Simulation summary

Sc(OH)F(H2O)–OSc(OH)2(H2O) in aqueous solution, before any attack on the bond shown by the dash
functional: B3LYP-D4/C-PCM
scandium–oxygen separation along the bond to the leaving group: 2.064 Å